Relaxed structures from a DFT study of interstitial C near the interface of Al2O3 on 4H-SiC(0001)

They can include metastable forms and reference structures, such as a clean host or a free molecule. Learned potentials proposed many of the starting structures, and made any amorphous part.

A periodic cell (Al50C76H4O81Si75, charge -1, net moment 1 μB), relaxed in HSE06:
286
Lattice="11.0974 0 0 -0.4268 11.0892 0 0.2194 0.2714 24.2736" pbc="T T T"
C 8.175 0.829 0.122
C 10.339 3.141 0.196
C 7.328 3.8 0.199
C 4.298 4.495 0.182
C 6.48 6.72 0.2
C 0.441 8.276 0.161
C 5.579 9.686 0.24
C 0.047 0.142 0.288
C 5.183 1.575 0.339
C 1.295 5.311 0.341
C 8.665 8.963 0.256
C 2.592 10.554 0.33
C 2.226 2.397 0.362
C 9.465 6.041 0.409
C 3.455 7.606 0.355
Si 6.49 0.315 0.82
Si 8.616 2.564 0.767
Si 5.624 3.328 0.847
Si 4.75 6.25 0.773
Si 1.703 7.087 0.848
Si 6.889 8.463 0.802
Si 0.465 1.893 0.863
Si 7.733 5.508 0.879
Si 0.87 9.964 0.886
Si 8.996 10.729 0.862
Si 3.496 1.145 1.007
Si 2.64 4.12 0.978
Si 10.711 4.799 1.028
Si 9.915 7.763 0.968
Si 3.923 9.292 0.972
C 6.472 0.358 2.74
C 8.607 2.576 2.708
C 4.74 6.285 2.708
C 6.905 8.49 2.723
C 3.475 1.127 2.845
C 0.494 1.86 2.764
C 5.61 3.331 2.751
C 2.617 4.089 2.831
C 7.735 5.53 2.771
C 1.754 7.033 2.76
C 9.887 7.762 2.828
C 3.893 9.282 2.831
C 0.912 9.981 2.778
C 9.021 10.718 2.76
C 10.723 4.799 2.863
Si 1.756 0.617 3.413
Si 9.872 1.356 3.381
Si 6.9 2.088 3.358
Si 3.914 2.857 3.43
Si 0.913 3.568 3.443
Si 9 4.291 3.409
Si 6.023 5.057 3.38
Si 3.047 5.821 3.403
Si 0.064 6.536 3.444
Si 8.163 7.259 3.396
Si 5.186 8.01 3.368
Si 2.187 8.754 3.417
Si 10.299 9.495 3.413
Si 7.316 10.216 3.378
Si 4.349 10.983 3.433
C 1.758 0.61 5.299
C 9.871 1.354 5.282
C 6.886 2.092 5.263
C 3.902 2.841 5.311
C 0.913 3.564 5.321
C 9.009 4.302 5.298
C 6.023 5.056 5.277
C 3.043 5.802 5.297
C 0.057 6.527 5.321
C 8.159 7.264 5.289
C 5.175 8.005 5.274
C 2.183 8.742 5.305
C 10.298 9.49 5.299
C 7.309 10.217 5.276
C 4.328 10.973 5.31
Si 6.464 0.369 5.903
Si 3.466 1.11 5.922
Si 0.48 1.838 5.926
Si 8.584 2.579 5.908
Si 5.615 3.331 5.906
Si 2.62 4.073 5.929
Si 10.721 4.797 5.929
Si 7.731 5.54 5.912
Si 4.751 6.286 5.915
Si 1.76 7.02 5.937
Si 9.864 7.762 5.917
Si 6.878 8.496 5.908
Si 3.894 9.241 5.916
Si 0.907 9.974 5.926
Si 9.013 10.716 5.908
C 6.452 0.366 7.78
C 3.459 1.106 7.799
C 0.483 1.831 7.806
C 8.579 2.575 7.792
C 5.614 3.33 7.788
C 2.617 4.065 7.811
C 10.72 4.792 7.81
C 7.736 5.54 7.795
C 4.748 6.28 7.802
C 1.752 7.007 7.817
C 9.858 7.759 7.794
C 6.868 8.495 7.794
C 3.882 9.241 7.806
C 0.906 9.962 7.806
C 9.01 10.71 7.793
Si 11.153 0.098 8.427
Si 8.151 0.848 8.414
Si 5.171 1.605 8.405
Si 2.192 2.34 8.443
Si 10.288 3.057 8.417
Si 7.315 3.823 8.439
Si 4.329 4.549 8.433
Si 9.442 6.035 8.434
Si 6.458 6.766 8.44
Si 3.461 7.508 8.431
Si 0.465 8.238 8.44
Si 8.571 8.983 8.429
Si 5.593 9.734 8.423
Si 1.33 5.279 8.458
Si 2.599 10.48 8.456
C 8.137 0.832 10.303
C 5.168 1.618 10.265
C 2.195 2.345 10.338
C 10.279 3.033 10.287
C 7.329 3.826 10.347
C 4.332 4.529 10.329
C 9.453 6.035 10.308
C 6.466 6.753 10.33
C 3.441 7.506 10.314
C 0.45 8.219 10.323
C 8.552 8.978 10.317
C 5.569 9.746 10.311
C 10.725 11.164 10.309
C 1.327 5.26 10.362
C 2.582 10.495 10.366
Si 6.411 0.391 10.898
Si 0.481 1.814 10.88
Si 8.578 2.544 10.888
Si 5.633 3.309 10.932
Si 10.691 4.759 10.941
Si 4.743 6.271 10.91
Si 1.733 6.991 10.944
Si 3.856 9.234 10.899
Si 9.003 10.693 10.882
Si 3.486 1.147 10.993
Si 2.63 4.058 10.968
Si 7.777 5.555 10.995
Si 9.833 7.751 10.95
Si 6.826 8.496 10.965
Si 0.886 9.919 10.977
H 0.497 1.759 12.352
O 6.255 0.503 12.541
O 8.521 2.431 12.549
O 10.556 4.629 12.52
O 3.809 9.28 12.528
O 9.088 10.691 12.519
O 3.624 1.329 12.616
O 5.687 3.203 12.588
O 2.815 4.061 12.631
O 7.96 5.65 12.621
O 1.756 6.976 12.57
O 9.678 7.869 12.623
O 0.803 9.658 12.615
H 5.79 7.494 12.835
C 6.618 8.224 12.804
Al 4.806 10.4 13.428
Al 8.143 7.222 13.539
Al 4.176 2.796 13.575
Al 9.642 0.962 13.748
Al 9.423 3.927 13.667
O 6.233 9.296 13.669
Al 10.156 9.377 13.673
Al 6.956 2.211 13.786
Al 1.841 8.333 13.756
Al 2.608 5.196 14.053
O 10.412 2.495 14.153
O 10.515 11.008 14.421
O 8.026 0.791 14.527
O 7.823 3.628 14.589
O 5.364 1.992 14.739
O 2.804 6.874 14.723
O 8.572 9.025 14.658
O 2.571 9.815 14.651
O 3.992 4.235 14.758
O 0.292 8.505 14.757
Al 1.136 10.94 14.896
O 2.046 1.526 14.964
O 1.301 4.374 15.022
Al 7.125 10.224 14.95
Al 0.75 2.646 15.137
O 9.821 5.027 15.068
O 5.017 10.562 15.222
O 7.837 6.685 15.254
Al 8.042 4.951 15.764
Al 0.155 5.322 16.018
Al 3.729 9.503 16.066
Al 5.049 1.034 16.243
Al 8.16 8.208 16.276
Al 4.533 4.133 16.428
Al 2.841 6.995 16.489
O 0.952 6.734 16.639
Al 0.346 8.463 16.581
O 0.594 10.493 16.615
O 10.985 2.238 16.695
O 4.511 7.909 16.748
O 7.237 9.756 16.688
O 6.325 4.191 16.783
O 2.249 8.681 16.879
O 4.167 2.519 17.113
O 9.699 8.389 17.128
O 3.463 10.938 17.129
O 3.309 5.349 17.225
O 6.469 1.093 17.307
O 8.971 4.964 17.354
Al 0.284 0.768 17.563
O 0.396 4.535 17.649
O 7.256 7.274 17.681
Al 6.865 2.767 17.811
Al 10.087 3.431 17.826
Al 1.907 10.197 17.915
Al 5.634 7.798 18.129
O 8.571 2.546 18.175
Al 6.901 10.559 18.34
O 1.863 0.845 18.441
Al 1.945 4.99 18.372
Al 8.598 6.35 18.37
Al 3.296 1.897 18.506
O 9.66 11.149 18.523
O 0.488 9.023 18.682
O 5.486 9.488 18.786
Al 9.758 9.119 18.919
O 2.411 3.377 19.147
O 10.66 2.543 19.336
O 2.775 9.511 19.334
O 6.116 3.426 19.404
O 9.7 7.247 19.385
O 8.008 9.441 19.411
Al 9.182 1.362 19.478
O 1.737 6.323 19.547
O 5.244 6.497 19.491
O 4.532 1.065 19.587
Al 4.24 10.368 19.645
O 7.341 0.846 19.677
O 8.049 5.475 19.791
Al 1.56 8.256 19.892
Al 6.379 5.103 19.951
Al 1.054 2.813 20.171
Al 5.97 1.978 20.472
Al 9.385 6.354 20.907
O 10.02 9.584 20.902
Al 4.269 6.871 21.002
O 1.573 1.36 21.087
O 9.653 0.979 21.222
O 0.762 4.227 21.183
O 2.723 7.729 21.214
Al 8.286 9.236 21.216
Al 1.621 5.912 21.392
O 4.313 10.1 21.394
O 1.149 9.576 21.537
Al 10.859 11.162 21.488
O 3.491 5.354 21.555
O -0.014 7 21.576
O 8.172 7.449 21.641
O 4.509 2.514 21.663
O 7.277 2.348 21.82
O 6.428 5.121 21.795
O 5.566 7.791 21.814
O 9.293 4.787 22.006
O 7.075 10.313 21.986
Al 3.035 1.484 22.135
Al 2.796 9.405 22.161
Al 8.254 0.871 22.369
Al 7.702 3.976 22.497
Al 6.805 6.787 22.529
Al 10.939 8.617 22.473
Al 4.047 4.045 22.624
Al 5.526 9.5 22.578
Al 10.899 4.28 22.701
O 9.274 9.172 23.124
O 2.789 11.058 23.116
O 0.317 0.387 23.156
O 2.652 2.872 23.184
O 1.221 5.401 23.195
O 3.744 8.489 23.317
H 5.382 1.828 23.52
H 9.728 6.347 23.594

A periodic cell (Al50C76H4O81Si75, charge -1, net moment 1 μB), relaxed in HSE06:
286
Lattice="11.0974 0 0 -0.4268 11.0892 0 0.2194 0.2714 24.2736" pbc="T T T"
C 8.174 0.829 0.125
C 10.339 3.14 0.199
C 7.327 3.799 0.202
C 4.297 4.493 0.184
C 6.479 6.719 0.203
C 0.44 8.275 0.164
C 5.579 9.685 0.244
C 0.046 0.141 0.291
C 5.182 1.574 0.342
C 1.294 5.309 0.344
C 8.664 8.963 0.258
C 2.591 10.553 0.334
C 2.225 2.396 0.365
C 9.464 6.04 0.412
C 3.454 7.604 0.359
Si 6.489 0.315 0.823
Si 8.615 2.563 0.77
Si 4.749 6.248 0.777
Si 6.888 8.462 0.805
Si 0.465 1.893 0.866
Si 5.623 3.327 0.851
Si 7.732 5.507 0.882
Si 1.702 7.086 0.851
Si 0.869 9.963 0.889
Si 8.995 10.728 0.864
Si 3.496 1.144 1.01
Si 2.639 4.119 0.982
Si 10.711 4.798 1.032
Si 9.914 7.762 0.971
Si 3.922 9.291 0.976
C 6.471 0.358 2.742
C 8.607 2.575 2.711
C 4.739 6.284 2.712
C 6.904 8.489 2.725
C 3.475 1.126 2.848
C 0.494 1.859 2.767
C 5.609 3.33 2.754
C 2.616 4.088 2.834
C 7.734 5.529 2.773
C 1.753 7.032 2.763
C 9.886 7.762 2.83
C 3.892 9.281 2.834
C 0.911 9.98 2.78
C 9.02 10.717 2.762
C 10.722 4.798 2.866
Si 1.755 0.616 3.416
Si 9.871 1.355 3.383
Si 6.899 2.088 3.361
Si 3.913 2.857 3.434
Si 0.912 3.567 3.447
Si 8.999 4.29 3.413
Si 6.022 5.056 3.384
Si 3.046 5.82 3.407
Si 0.064 6.535 3.446
Si 8.162 7.258 3.398
Si 5.185 8.009 3.371
Si 2.185 8.753 3.419
Si 10.298 9.495 3.415
Si 7.315 10.216 3.381
Si 4.348 10.982 3.436
C 1.757 0.61 5.302
C 9.871 1.355 5.284
C 6.885 2.093 5.265
C 3.901 2.841 5.315
C 0.913 3.564 5.325
C 9.008 4.302 5.302
C 6.022 5.056 5.28
C 3.042 5.802 5.301
C 0.057 6.526 5.322
C 8.159 7.263 5.29
C 5.174 8.005 5.277
C 2.181 8.742 5.307
C 10.297 9.49 5.301
C 7.308 10.217 5.278
C 4.326 10.973 5.313
Si 6.463 0.369 5.904
Si 3.465 1.109 5.925
Si 0.48 1.837 5.929
Si 8.583 2.579 5.911
Si 5.613 3.331 5.911
Si 2.62 4.072 5.934
Si 10.721 4.797 5.932
Si 7.73 5.541 5.916
Si 4.751 6.286 5.92
Si 1.759 7.019 5.941
Si 9.865 7.761 5.918
Si 6.878 8.495 5.91
Si 3.892 9.24 5.917
Si 0.905 9.973 5.928
Si 9.013 10.717 5.909
C 6.451 0.367 7.779
C 3.458 1.106 7.802
C 0.482 1.831 7.809
C 8.578 2.576 7.794
C 5.611 3.331 7.793
C 2.618 4.064 7.817
C 10.72 4.791 7.813
C 7.735 5.541 7.799
C 4.748 6.28 7.806
C 1.752 7.007 7.821
C 9.859 7.757 7.793
C 6.868 8.495 7.794
C 3.878 9.239 7.806
C 0.904 9.962 7.808
C 9.01 10.712 7.793
Si 11.152 0.098 8.431
Si 8.15 0.848 8.415
Si 5.17 1.605 8.407
Si 2.192 2.339 8.446
Si 10.287 3.057 8.421
Si 7.314 3.823 8.441
Si 4.329 4.553 8.444
Si 9.441 6.036 8.437
Si 6.457 6.769 8.445
Si 3.46 7.506 8.436
Si 0.463 8.237 8.443
Si 8.574 8.983 8.426
Si 5.589 9.735 8.417
Si 1.33 5.279 8.462
Si 2.597 10.479 8.457
C 8.136 0.832 10.304
C 5.166 1.62 10.267
C 2.196 2.345 10.341
C 10.277 3.033 10.291
C 7.327 3.826 10.348
C 4.336 4.543 10.34
C 9.451 6.035 10.311
C 6.462 6.761 10.335
C 3.445 7.501 10.317
C 0.449 8.218 10.327
C 8.557 8.978 10.307
C 5.559 9.753 10.298
C 10.724 11.165 10.313
C 1.325 5.259 10.366
C 2.579 10.493 10.366
Si 6.41 0.39 10.893
Si 0.481 1.814 10.883
Si 8.576 2.544 10.89
Si 5.63 3.312 10.935
Si 10.689 4.759 10.945
Si 4.749 6.283 10.939
Si 1.734 6.99 10.944
Si 3.855 9.231 10.894
Si 9.002 10.691 10.884
Si 3.485 1.143 10.993
Si 2.631 4.059 10.97
Si 7.771 5.557 10.991
Si 9.831 7.752 10.956
Si 6.815 8.515 10.95
Si 0.885 9.918 10.982
H 0.498 1.762 12.356
H 4.727 6.275 12.425
O 6.261 0.49 12.539
O 10.552 4.627 12.524
O 3.82 9.272 12.522
O 9.088 10.691 12.522
O 3.628 1.314 12.619
O 8.516 2.431 12.552
O 5.683 3.197 12.592
O 2.813 4.055 12.635
O 7.949 5.635 12.618
O 1.758 6.973 12.571
O 9.681 7.859 12.633
O 0.806 9.657 12.62
C 6.79 8.37 12.78
Al 4.8 10.403 13.418
Al 8.134 7.188 13.534
Al 4.17 2.788 13.578
Al 9.419 3.922 13.67
O 6.24 9.274 13.658
Al 10.141 9.375 13.685
Al 9.638 0.956 13.754
Al 6.953 2.213 13.788
Al 1.833 8.326 13.758
Al 2.606 5.188 14.058
O 10.406 2.491 14.158
O 10.517 11.01 14.421
O 8.018 0.793 14.531
O 7.819 3.628 14.594
O 2.578 9.809 14.647
O 5.359 1.977 14.738
O 2.795 6.866 14.728
O 8.573 9.063 14.696
O 3.989 4.225 14.762
O 0.288 8.506 14.763
Al 1.137 10.934 14.89
O 2.048 1.522 14.961
O 1.297 4.368 15.025
Al 7.109 10.234 14.981
Al 0.748 2.639 15.138
O 9.817 5.027 15.069
O 5.036 10.541 15.214
O 7.837 6.688 15.254
Al 8.04 4.951 15.768
Al 0.152 5.318 16.02
Al 3.732 9.491 16.062
Al 5.048 1.029 16.246
Al 8.16 8.213 16.282
Al 4.529 4.129 16.433
Al 2.837 6.989 16.492
O 0.948 6.73 16.644
Al 0.344 8.46 16.587
O 0.597 10.489 16.614
O 10.986 2.232 16.698
O 7.225 9.752 16.712
O 6.322 4.189 16.786
O 4.511 7.903 16.75
O 2.25 8.676 16.878
O 4.165 2.514 17.116
O 9.698 8.382 17.139
O 3.469 10.928 17.117
O 3.306 5.345 17.229
O 6.467 1.092 17.307
O 8.97 4.962 17.356
Al 0.287 0.762 17.564
O 0.394 4.531 17.652
O 7.257 7.27 17.684
Al 6.864 2.764 17.812
Al 10.087 3.426 17.829
Al 1.912 10.194 17.911
Al 5.634 7.794 18.133
O 8.57 2.542 18.178
O 1.868 0.841 18.439
Al 1.942 4.988 18.375
Al 8.601 6.35 18.374
Al 6.9 10.549 18.359
Al 3.296 1.899 18.513
O 9.663 11.144 18.529
O 0.49 9.021 18.683
O 5.485 9.48 18.799
Al 9.76 9.114 18.928
O 2.409 3.376 19.152
O 10.659 2.54 19.34
O 2.777 9.51 19.333
O 6.117 3.422 19.406
O 9.703 7.243 19.392
O 8.01 9.436 19.423
Al 9.183 1.358 19.48
O 1.737 6.322 19.55
O 5.244 6.493 19.494
O 4.532 1.062 19.589
O 7.34 0.841 19.681
Al 4.239 10.365 19.652
O 8.05 5.473 19.793
Al 1.564 8.255 19.891
Al 6.38 5.1 19.953
Al 1.051 2.813 20.177
Al 5.969 1.976 20.475
Al 9.385 6.35 20.912
O 10.022 9.58 20.907
Al 4.269 6.869 21.004
O 1.573 1.358 21.089
O 9.653 0.975 21.225
O 0.76 4.227 21.187
O 2.724 7.729 21.215
Al 8.289 9.232 21.229
Al 1.62 5.911 21.395
O 4.312 10.1 21.4
O 1.15 9.576 21.539
Al 10.86 11.159 21.491
O 3.49 5.352 21.558
O -0.014 6.996 21.583
O 8.173 7.444 21.647
O 4.508 2.512 21.664
O 7.276 2.346 21.822
O 6.427 5.118 21.797
O 5.566 7.789 21.817
O 9.292 4.783 22.01
O 7.075 10.31 21.991
Al 3.034 1.482 22.139
Al 2.795 9.403 22.166
Al 8.253 0.869 22.373
Al 7.701 3.973 22.5
Al 6.804 6.784 22.532
Al 10.941 8.615 22.476
Al 4.046 4.044 22.627
Al 5.526 9.498 22.582
Al 10.899 4.28 22.705
O 9.274 9.17 23.125
O 2.787 11.056 23.12
O 0.315 0.385 23.159
O 2.652 2.87 23.187
O 1.223 5.398 23.198
O 3.744 8.487 23.321
H 5.38 1.828 23.524
H 9.725 6.346 23.597

A periodic cell (Al50C76H4O81Si75, charge -2), relaxed in HSE06:
286
Lattice="11.0974 0 0 -0.4268 11.0892 0 0.2194 0.2714 24.2736" pbc="T T T"
C 8.155 0.8 0.123
C 10.308 3.086 0.212
C 7.296 3.759 0.22
C 4.263 4.446 0.182
C 6.463 6.667 0.222
C 0.41 8.213 0.212
C 8.655 8.918 0.238
C 5.558 9.634 0.188
C 0.034 0.09 0.289
C 5.155 1.526 0.327
C 3.399 7.529 0.3
C 2.568 10.488 0.283
C 2.198 2.341 0.365
C 1.268 5.242 0.356
C 9.437 5.989 0.429
Si 6.465 0.271 0.807
Si 8.586 2.525 0.788
Si 5.59 3.28 0.849
Si 4.715 6.202 0.77
Si 6.873 8.412 0.791
Si 0.441 1.843 0.875
Si 7.708 5.46 0.906
Si 1.674 7.02 0.874
Si 3.896 9.219 0.918
Si 0.852 9.903 0.889
Si 8.976 10.683 0.853
Si 3.469 1.08 0.991
Si 2.614 4.062 0.995
Si 10.683 4.746 1.044
Si 9.886 7.711 0.989
C 6.447 0.304 2.726
C 8.58 2.529 2.721
C 4.712 6.235 2.707
C 6.882 8.446 2.714
C 3.45 1.067 2.831
C 0.469 1.809 2.771
C 5.581 3.279 2.752
C 2.593 4.034 2.842
C 7.709 5.482 2.79
C 1.723 6.973 2.778
C 9.855 7.714 2.844
C 3.867 9.215 2.788
C 0.892 9.93 2.779
C 8.999 10.671 2.753
C 10.695 4.748 2.877
Si 1.733 0.564 3.419
Si 9.847 1.308 3.39
Si 6.871 2.037 3.362
Si 3.889 2.799 3.435
Si 8.973 4.244 3.431
Si 5.995 5.007 3.391
Si 3.023 5.768 3.418
Si 8.135 7.213 3.412
Si 5.162 7.957 3.364
Si 2.163 8.697 3.417
Si 10.276 9.447 3.42
Si 7.293 10.168 3.379
Si 4.322 10.92 3.418
Si 0.886 3.518 3.457
Si 0.034 6.485 3.463
C 1.736 0.562 5.302
C 9.848 1.307 5.287
C 6.861 2.041 5.263
C 3.878 2.789 5.312
C 0.888 3.517 5.329
C 8.983 4.257 5.314
C 5.997 5.01 5.283
C 3.022 5.753 5.306
C 0.032 6.481 5.334
C 8.133 7.22 5.301
C 5.153 7.958 5.271
C 2.164 8.694 5.304
C 10.277 9.445 5.305
C 7.287 10.168 5.276
C 4.304 10.918 5.297
Si 6.439 0.318 5.908
Si 3.447 1.058 5.926
Si 0.458 1.79 5.935
Si 8.559 2.532 5.92
Si 5.592 3.283 5.917
Si 2.598 4.024 5.941
Si 10.697 4.751 5.947
Si 7.701 5.497 5.934
Si 4.729 6.241 5.936
Si 9.841 7.718 5.934
Si 6.852 8.448 5.928
Si 3.874 9.189 5.927
Si 0.888 9.925 5.936
Si 8.989 10.669 5.919
Si 1.74 6.972 5.952
C 6.43 0.319 7.783
C 3.442 1.059 7.798
C 0.462 1.785 7.81
C 8.557 2.532 7.799
C 5.596 3.288 7.789
C 2.596 4.02 7.813
C 10.698 4.75 7.824
C 7.708 5.503 7.812
C 4.726 6.238 7.813
C 1.735 6.962 7.825
C 9.838 7.719 7.808
C 6.842 8.448 7.812
C 3.863 9.192 7.811
C 0.889 9.914 7.815
C 8.987 10.665 7.801
Si 8.128 0.806 8.425
Si 5.153 1.565 8.412
Si 2.176 2.296 8.447
Si 10.268 3.015 8.428
Si 7.293 3.786 8.449
Si 8.545 8.938 8.45
Si 5.568 9.687 8.441
Si 10.706 11.141 8.434
Si 4.311 4.513 8.46
Si 1.316 5.237 8.469
Si 9.415 5.997 8.45
Si 6.42 6.72 8.5
Si 3.445 7.457 8.473
Si 0.451 8.187 8.46
Si 2.587 10.433 8.466
C 8.116 0.798 10.312
C 5.155 1.577 10.266
C 2.174 2.296 10.333
C 10.261 2.997 10.298
C 4.312 4.481 10.32
C 9.434 6.006 10.32
C 3.418 7.462 10.334
C 0.439 8.172 10.35
C 8.532 8.945 10.336
C 5.543 9.702 10.327
C 10.708 11.122 10.312
C 7.313 3.796 10.35
C 1.318 5.218 10.368
C 6.423 6.709 10.383
C 2.573 10.457 10.373
Si 6.386 0.347 10.908
Si 0.467 1.772 10.879
Si 8.554 2.517 10.893
Si 5.606 3.284 10.922
Si 10.682 4.733 10.937
Si 3.83 9.173 10.915
Si 8.985 10.662 10.895
Si 3.475 1.114 11.002
Si 2.631 4.006 10.961
Si 7.748 5.534 11.012
Si 1.738 6.942 10.974
Si 9.819 7.724 10.971
Si 6.798 8.449 10.991
Si 0.88 9.881 10.973
Si 4.678 6.196 11.204
H 0.485 1.712 12.351
O 6.226 0.452 12.543
O 10.564 4.646 12.516
O 9.087 10.699 12.53
O 3.619 1.315 12.621
O 8.498 2.433 12.554
O 5.683 3.183 12.578
O 2.783 3.989 12.628
O 7.991 5.626 12.644
O 1.765 6.902 12.629
O 3.758 9.238 12.559
O 0.824 9.629 12.614
O 9.685 7.871 12.65
C 6.623 8.224 12.839
H 5.812 7.478 12.882
Al 4.776 10.377 13.445
Al 8.151 7.22 13.536
Al 4.132 2.848 13.561
Al 9.647 1.007 13.731
Al 9.418 3.99 13.666
Al 1.907 8.399 13.749
O 6.217 9.286 13.718
Al 10.183 9.406 13.696
Al 6.952 2.272 13.79
Al 2.701 5.392 13.876
O 10.422 2.551 14.111
O 10.557 11.068 14.381
O 8.029 0.84 14.525
O 7.842 3.677 14.608
O 5.356 2.066 14.731
O 4.019 4.357 14.708
O 2.87 7.035 14.732
O 8.598 9.106 14.687
O 2.602 9.926 14.662
O 0.339 8.565 14.791
O 2.065 1.65 14.932
O 1.36 4.517 14.941
Al 1.166 11.057 14.885
Al 7.117 10.276 14.956
Al 0.777 2.793 15.058
O 9.859 5.072 15.083
O 5.058 10.622 15.235
O 7.872 6.742 15.266
Al 8.062 5.014 15.778
Al 0.236 5.421 15.971
Al 3.758 9.603 16.089
Al 5.077 1.131 16.226
Al 8.19 8.274 16.277
Al 4.552 4.257 16.376
Al 2.891 7.098 16.491
O 10.974 2.368 16.62
Al 0.396 8.545 16.619
O 0.602 10.628 16.608
O 1.022 6.821 16.672
O 7.266 9.821 16.713
O 6.355 4.303 16.767
O 4.55 8 16.791
O 2.303 8.805 16.933
O 4.214 2.653 17.093
O 3.463 11.088 17.085
O 3.344 5.462 17.246
O 9.729 8.418 17.151
O 6.488 1.192 17.291
O 9.002 5.064 17.36
Al 0.262 0.922 17.526
O 0.441 4.625 17.624
O 7.302 7.351 17.705
Al 6.872 2.86 17.776
Al 10.103 3.544 17.769
Al 1.912 10.402 17.878
O 8.581 2.655 18.15
Al 5.675 7.854 18.166
O 1.847 1.069 18.381
Al 1.963 5.112 18.384
Al 8.677 6.461 18.378
Al 6.956 10.592 18.367
Al 3.343 2.031 18.47
O 9.662 11.238 18.497
O 0.533 9.089 18.644
O 5.507 9.559 18.815
Al 9.817 9.184 18.921
O 2.458 3.494 19.168
O 10.69 2.591 19.251
Al 9.181 1.466 19.429
O 6.168 3.493 19.401
O 8.072 9.483 19.445
O 2.679 9.951 19.385
O 4.583 1.184 19.546
O 5.371 6.518 19.517
O 9.751 7.336 19.45
O 7.38 0.901 19.667
O 1.69 6.377 19.65
Al 4.279 10.485 19.662
O 8.154 5.514 19.787
Al 6.482 5.152 19.939
Al 1.704 8.428 19.855
Al 1.089 2.802 20.087
Al 5.97 2.048 20.452
O 3.233 8.056 20.711
Al 9.413 6.351 20.931
O 10.115 9.73 20.906
Al 4.405 6.892 21.034
O 1.546 1.347 21.066
O 9.643 1.169 21.225
O 0.724 4.147 21.188
Al 8.41 9.249 21.242
Al 1.523 5.799 21.392
O 4.457 10.283 21.43
Al 11.173 0.24 21.494
O 1.283 9.205 21.537
O 3.438 5.455 21.601
O 4.459 2.557 21.651
O 11.033 6.875 21.708
O 8.221 7.466 21.658
O 7.223 2.381 21.835
O 6.456 5.184 21.787
O 5.669 7.888 21.869
O 9.262 4.743 22.032
O 7.221 10.378 21.972
Al 3.024 1.449 22.12
Al 2.964 9.336 22.058
Al 8.254 0.957 22.366
Al 7.666 3.996 22.524
Al -0.068 8.55 22.533
Al 5.707 9.609 22.494
Al 3.956 4.061 22.621
Al 6.862 6.824 22.56
Al 10.857 4.209 22.713
O 9.324 9.142 23.113
O 2.761 10.98 23.065
O 0.361 0.317 23.154
O 2.613 2.817 23.187
O 1.215 5.282 23.214
O 3.486 8.094 23.177
H 5.353 1.797 23.508
H 9.708 6.299 23.615
